{"formula": "vacuum-separated Hf0.5Zr0.5O2 (111) slab containing 6 cation planes and constructed from the non-centrosymmetric orthorhombic structure (space group Pca2_1)", "case": "polarization along the c axis, alternating Hf/Zr layers, bare surfaces", "xc": "r2SCAN on r2SCAN+rVV10 geometries", "remark": "not checked against measurements; includes the effect of the field from its faces' net charge", "excess energy per surface area (mean of both faces, relative to the crystal) [J/m²]": 1.443, "energy relative to the bulk monoclinic (P21/c) phase [meV per cation]": 395.3}
{"formula": "Cl_O in amorphous In-Ga-Zn-O (In:Ga:Zn = 5:1:3)", "case": "average over sites", "xc": "r2SCAN", "remark": "a learned potential made the glass; not checked against measurements; the sites that gave a value needn't be typical", "reaction energy of filling the O vacancy (negative if favourable) (from ½Cl2, charge 0 when empty and +1 when filled, Fermi level at the conduction band minimum) [eV]": -1.93, "reaction energy of filling the O vacancy (negative if favourable) (from ½Cl2, charge +2 when empty and +1 when filled, Fermi level at the conduction band minimum) [eV]": -1.00}
{"formula": "m-HfO2", "case": "Cu dopant on a Hf site (CuHf), overall spin moment 2 μB when the defect charge is -1, 1 μB when it is -2, metastable arrangement when it is -2", "xc": "r2SCAN", "remark": "the spin is unsure; such values missed their lab check", "relaxation energy (charge -1, from the geometry of charge -2) [eV]": 0.80, "Huang Rhys factor (charge -1, from the geometry of charge -2)": 18, "effective phonon energy (charge -1, along the -1/-2 configuration coordinate) [meV]": 36, "relaxation energy (charge -2, from the geometry of charge -1) [eV]": 0.86, "Huang Rhys factor (charge -2, from the geometry of charge -1)": 20, "effective phonon energy (charge -2, along the -1/-2 configuration coordinate) [meV]": 35}
{"formula": "rhombohedral YOF", "sg": "R-3m", "case": "Mo interstitial (Mo_i)", "xc": "r2SCAN with HSE06 band edges", "remark": "a lower state may be missing; less sure for a partly filled d or f shell; an unsure finite-size correction; the carriers may be the host's own; a charge may not be stable; the host's gap may be too narrow", "transition level above valence band (+5/+4) [eV]": 0.89, "transition level below conduction band (+5/+4) [eV]": 5.75}
{"formula": "the reaction Sc(Cp)* → Sc* + (Cp)* on Al/Sc-terminated Al3Sc(111)", "xc": "harmonic transition-state theory on RPBE//rev-vdW-DF2", "remark": "a much lower path may exist; DFT didn't follow the whole path", "log10 of the forward rate constant in s⁻¹ (200 °C)": -10.4, "log10 of the forward rate constant in s⁻¹ (300 °C)": -6.4, "log10 of the forward rate constant in s⁻¹ (400 °C)": -3.6, "log10 of the backward rate constant in s⁻¹ (300 °C, per site at unit coverages)": 7.5}
{"formula": "adsorbed ScI3 on Sc–Si-terminated ScSi(010) (lattice constants ordered c < a < b)", "xc": "r2SCAN+rVV10//rev-vdW-DF2", "remark": "the same calculation in rev-vdW-DF2 missed its lab check on binding energies", "harmonic free energy of adsorption at 10 Pa (200 °C) [eV]": -3.01, "harmonic free energy of adsorption at 10 Pa (300 °C) [eV]": -2.73, "harmonic free energy of adsorption at 10 Pa (400 °C) [eV]": -2.45}
{"formula": "hydroxylated wurtzite ZnO(10-10), with 3.0 terminal OH, 3.0 bridging OH and 3.0 H2O per nm²", "case": "reaction O-H* + ZrCl4 → O-ZrCl3* + HCl (first ligand exchange), A = 1.34 nm² per surface cell", "xc": "r2SCAN+rVV10", "remark": "other bonds change too; the saddle may be that of another motion", "Bader charge of the reacting H atom at the transition state [e]": 0.36, "Bader charge of the reacting Zr atom at the transition state [e]": 2.52, "Bader charge of the reacting Cl atom at the transition state [e]": -0.36}
{"formula": "thermal Rh ALD on a Rh(111) substrate (precursor: Rh(EtCp)(CO)2, first co-reactant: NH3, second co-reactant: H2)", "case": "doses: 10 Pa for 2 s then 100 Pa for 10 s then 100 Pa for 10 s, with 5 s purges", "xc": "a mean-field microkinetic model on optB88-vdW//rev-vdW-DF2 (worse than guessing on published processes)", "remark": "this model missed its lab check; the model has no sink for the precursor's carbon, so any that stays limits growth; the window has gaps", "lowest temperature of the ALD window (scanned from 50 to 400 °C) [°C]": 100}
{"formula": "B2 Ti1", "sg": "P6/mmm", "case": "Ru diffusing by the vacancy mechanism, substitutional on the Ti site, paired with V_Ti", "xc": "PBEsol on r2SCAN geometries", "remark": "not checked against measurements; activation energies built on it missed their lab check", "migration barrier (within the (001) plane) [eV]": 5.89, "upper bound on the migration barrier (in all three dimensions) [eV]": 9.07, "top of the highest hop in which the guest moves (above the lowest guest-vacancy pair) [eV]": 5.72}
{"formula": "SiH3(NMe2) adsorbed on bare TiN(100)", "case": "associative (non-dissociative) adsorption at 0.86 nm⁻²", "xc": "r2SCAN+rVV10", "shortest bond from adsorbate N to surface Ti [Å]": 2.45, "shortest bond from adsorbate H to surface Ti [Å]": 1.99, "shortest bond from adsorbate Si to surface N [Å]": 1.75, "largest change in Si-H bond length on adsorption [Å]": 0.143, "largest change in Si-N bond length on adsorption [Å]": 0.086, "largest change in C-N bond length on adsorption [Å]": 0.019}
{"formula": "V_O defect in amorphous In-Ga-Zn oxide, In/Ga/Zn = 3/1/1", "case": "sample mean", "xc": "r2SCAN + transition-state theory", "remark": "a learned potential made the glass; not checked against measurements", "log10 of the defect's diffusivity in cm²/s (at 100 °C, Fermi level at the conduction band minimum, with trapping at charge 0)": -18.5, "log10 of the defect's diffusivity in cm²/s (at 200 °C, Fermi level at the conduction band minimum, with trapping at charge 0)": -15.0, "log10 of the defect's diffusivity in cm²/s (at 300 °C, Fermi level at the conduction band minimum, with trapping at charge 0)": -12.7, "log10 of the defect's diffusivity in cm²/s (at 400 °C, Fermi level at the conduction band minimum, with trapping at charge 0)": -11.1}
{"formula": "pristine ruthenium (0001) substrate", "case": "C atom (bonded to 3 H and C, and to Ru of the surface) of intact adsorbed acetylacetone (enol), adsorption density 0.99 nm⁻²", "xc": "r2SCAN ΔSCF on r2SCAN+rVV10 geometries", "remark": "not checked against measurements", "core-level C 1s binding-energy shift (relative to C bonded to 3 H and C in gaseous Hacac, 1.50 Å from its heavy neighbour, after adding the adsorbate-free surface's work function) [eV]": -0.82, "initial-state part of the C 1s shift (relative to C bonded to 3 H and C in gaseous Hacac, 1.50 Å from its heavy neighbour, after adding the adsorbate-free surface's work function) [eV]": 2.14, "final-state (screening) part of the C 1s shift (relative to C bonded to 3 H and C in gaseous Hacac, 1.50 Å from its heavy neighbour, after adding the adsorbate-free surface's work function) [eV]": -2.96}